Computed values

substitutional copper on an hafnium site in a-Hf41Si11N48, averaged over sites by r2SCAN meta-GGA (remark: not checked against measurements; a learned potential made the glass; sites were chosen for an easy hop of the host's atom) => jump barrier into an adjacent hafnium vacancy 0.34 eV